BaHI3O9 (P21/c), hydrogen self-interstitial, Δμ from equilibrium with the host's decomposition products by r2SCAN with HSE06 band edges -> formation energy (EF = Eg/2) 1.02 eV
(110) Rh3Cr surface (Pm-3m), outermost layer half a layer of Rh, subsurface CrRh by r²SCAN -> mean of the two principal surface stresses (tension positive) 1.7 N/m